{"formula": "Ta2Pd18InGa3", "sg": "I4/mmm", "xc": "r2SCAN", "volume [Å³ per atom]": 15.1}
{"formula": "C3 Hf4 N4 Zr3", "sg": "Cm, #8", "case": "point defect P_{C} (site 2 of 3), 1 in 9", "xc": "SOGGA11", "remark": "doubtful: it includes the strain energy of another functional's geometry", "substitution energy [eV]": 1.49}
{"formula": "Y6In3O2", "sg": "I4/mmm", "case": "(101) surface, 4.6 Å film", "xc": "PBEsol", "calculated band gap [eV]": 0.00}
{"formula": "Y5Ru2Ga", "sg": "Fmmm", "case": "Zn substituting for Ga, 1 in 4", "xc": "PET-OMat-S (machine-learned potential)", "substitution energy [eV]": 0.64}
{"formula": "I1 O2", "sg": "P2_1/c, #14", "case": "neutral point defect Vac_{O} (site 3 of 4), 24-atom cell, O-rich", "xc": "HSE06+D3(BJ)", "remark": "doubtful: it includes the strain energy of another functional's geometry", "formation energy [eV]": 0.91}
{"formula": "Al3 Fe1 Si2", "sg": "Pbcn, #60", "xc": "SevenNet-0 (machine-learned potential)", "formation energy [eV per atom]": -0.28}
{"formula": "Au2 In3 Pt1 Y3", "sg": "P31m, #157", "case": "neutral point defect H_{i}, 27-atom cell", "xc": "r²SCAN+D3(BJ)-ATM", "density of states within about 0.4 eV of the Fermi level [states/eV per atom]": 0.411}
{"formula": "Ca1 Pd6 Y1", "sg": "P4/mmm, #123", "xc": "r²SCAN+SOC", "density of states within about 0.4 eV of the Fermi level [states/eV per atom]": 0.665}
{"formula": "F1 I1 Rb1", "sg": "I4/mmm, #139", "xc": "HSE06", "calculated smallest direct gap [eV]": 2.642}
{"formula": "Ag1 Cu1 In1 Mg1", "sg": "F-43m, #216", "case": "(110) slab, 4.6 Å film", "xc": "PBEsol", "remark": "doubtful", "density of states within about 0.2 eV of the Fermi level [states/eV per atom]": 0.367}
{"formula": "Cd3S2Te", "sg": "Cm", "case": "In substituting for Cd (next to 3 S and 1 Te), 1 in 15", "xc": "AM05", "calculated widest gap near the Fermi level [eV]": 0.461, "calculated gap between filled and empty levels [eV]": 0.000}
{"formula": "Ga", "sg": "Cmcm", "case": "(010) surface, 4.0 Å film", "lab value": "Ga (Cmce): work function = 4.36 eV", "xc": "PBEsol", "work function [eV]": 4.47}
{"formula": "O8 Sr1 Ti4", "sg": "R-3m, #166", "xc": "PBEsol", "density of states within about 0.4 eV of the Fermi level [states/eV per atom]": 0.561}
{"formula": "As6 Cs1 Na15 Rb2", "sg": "P31m, #157", "xc": "PET-OMAD-S+D3(BJ) (machine-learned potential)", "highest zone-centre vibration of the computed cell [cm⁻¹]": 230.6, "energy of mixing from RbNa5As2 and CsNa5As2 in the P3m1 structure [meV/atom]": 2.052}
{"formula": "Cl1 Cs2 I5 Nb1", "sg": "I4mm, #107", "case": "neutral point defect Vac_{I} (site 2 of 2), 36-atom cell", "xc": "r2SCAN", "density of states within about 0.4 eV of the Fermi level [states/eV per atom]": 0.787}
{"formula": "W2Mo4C5Si", "sg": "P3m1", "case": "Sn substituting for Si, 1 in 4", "xc": "rev-vdW-DF2", "density of states within about 0.4 eV of the Fermi level [states/eV per atom]": 0.404}
{"formula": "In2GeTe6", "sg": "C2/c", "xc": "PBEsol", "transverse speed of sound in a polycrystal [km/s]": 1.221, "elastic Debye temperature [K]": 120.5}
{"formula": "Al3 Cu1 Ge2 Mg3", "sg": "P-62m, #189", "xc": "PBEsol", "volume [Å³ per atom]": 17.2}
{"formula": "Ag2 Ir1 Zn5", "sg": "C2/m, #12", "case": "point defect Fe_{Ir}, 1 in 4", "xc": "PBEsol", "density of states within about 0.4 eV of the Fermi level [states/eV per atom]": 0.330, "spin polarisation near the Fermi level [%]": -10.66, "largest spin moment on one atom [μB]": 1.969}
{"formula": "Zr2Ni2P3", "sg": "P-1", "case": "Pt substituting for Ni (site 1 of 2), 1 in 8", "xc": "LDA", "density of states within about 0.4 eV of the Fermi level [states/eV per atom]": 0.459}
{"formula": "TaSi3C4", "sg": "Amm2", "case": "neutral Si vacancy (site 1 of 2), 32-atom cell", "xc": "r²SCAN+SOC", "remark": "doubtful: the average over energy may be far from the value at the Fermi level itself, and can even change the other way", "density of states within about 0.4 eV of the Fermi level [states/eV per atom]": 0.082}
{"formula": "HfS2", "sg": "R-3m", "case": "sheet, 1 layer", "xc": "LDA", "mean electron effective mass [electron masses]": 0.38}
{"formula": "Bi2 Sb2 Se3 Te3", "sg": "C2/m, #12", "case": "neutral point defect Vac_{Sb}, 30-atom cell", "xc": "r²SCAN+D3(BJ)", "remark": "doubtful: the moment doesn't fit the electron count, so bands are partly filled on this k-mesh", "net spin moment of the cell [μB]": 0.776, "largest spin moment on one atom [μB]": 0.098}
{"formula": "C1 Co1 Mg1 Ni2", "sg": "P4/mmm, #123", "case": "neutral point defect Vac_{C}, 30-atom cell", "xc": "HSE06", "density of states within about 0.4 eV of the Fermi level [states/eV per atom]": 0.265}
{"formula": "Co2 Cu3 Zr3", "sg": "P-62m, #189", "case": "(10-10) slab, 5.7 Å film", "xc": "EAM (force field)", "surface energy [J/m²]": 2.33}
{"formula": "CaMgYZn", "sg": "P4mm", "case": "(110) surface, 7.6 Å film", "xc": "LDA", "work function [eV]": 3.30}
{"formula": "Mo5 W4", "sg": "I4/mmm, #139", "case": "(110) slab, 13.3 Å film", "xc": "r2SCAN", "density of states within about 0.2 eV of the Fermi level [states/eV per atom]": 0.618}
{"formula": "Ni2 Sn1 Y2", "sg": "P4/mbm, #127", "xc": "SevenNet-l3i5 (machine-learned potential)", "elastic constant C44 [GPa]": 30.08, "Poisson's ratio (Hill average)": 0.381, "longitudinal speed of sound in a polycrystal [km/s]": 4.176, "transverse speed of sound in a polycrystal [km/s]": 1.832, "elastic Debye temperature [K]": 226.3}
{"formula": "CuC4N2H4Cl2", "sg": "C2/m, #12", "case": "2D sheet, 3 layers", "xc": "HISS", "remark": "doubtful", "mean electron effective mass [electron masses]": 8.42}
{"formula": "Bi1 Ti1", "sg": "P4/nmm, #129", "case": "2D sheet, 1 layer", "xc": "SCAN+rVV10", "work function [eV]": 4.51}
{"formula": "LiAlSe2 (lithium aluminum selenide)", "sg": "Pna2_1, #33", "case": "(010) slab, 16.5 Å film", "xc": "MGGAC", "electron affinity [eV]": 2.83}
{"formula": "FeSi (iron monosilicide)", "sg": "Pm-3m, #221", "xc": "WC", "remark": "doubtful: the average over energy may be far from the value at the Fermi level itself, and can even change the other way", "density of states within about 0.4 eV of the Fermi level [states/eV per atom]": 0.482}